First-principles data

ScTiPb [I4/mmm, tetragonal] | GGA-PBE | volume 22.6 Å³ per atom
PdSi<sub>2</sub>S<sub>5</sub> [Amm2, orthorhombic] | optB86b-vdW | energy of formation -0.58 eV per atom
high-pressure δ-vanadium(V) oxide | r2SCAN+rVV10 | density 4.29 g/cm³ | energy above competing phases 19 meV/atom | cohesive energy 5.93 eV/atom [experiment: V2O5 (orthorhombic, Pmmn): density = 3.36 g/cm³, cohesive energy = 3802 kJ/mol (atomization energy at 0 K)]
Al<sub>3</sub>HTe<sub>4</sub> [Cm, monoclinic], without spin polarization | HSE06 | energy of formation -0.47 eV per atom